Simulation summary

compound	method	remark	conduction-edge offset (Sr₀.₈Nb₀.₂O₁.₃ minus 4H-SiC) [eV]
amorphous Sr0.8Nb0.2O1.3 on 4H-SiC	r2SCAN with hybrid band edges	a learned potential made the glass; this method failed a lab check: barrier for electrons	-0.341